Calculated properties

According to r²SCAN+rVV10, an isolated sheet of rhombohedral chromium(III) chloride (R3̄) (1 layer) has a total magnetic moment per atom of 0.75 Bohr magnetons per atom. According to r2SCAN, monoclinic ordered Hf₀.₅Zr₁.₅TiN₂ (Cm) has a formation enthalpy of -1.68 eV atom⁻¹. At the r²SCAN-L level, tetragonal PtPd₆Cd (P4/mmm) shows an average DOS within approximately ±0.4 eV of the Fermi level of 1.307 states/eV per atom. At the rVV10 level, P substituting for Se (next to 6 Bi) in Bi5SbSe2Te7 (P1) (1 in 4) shows an energy of substitution of 1.62 eV.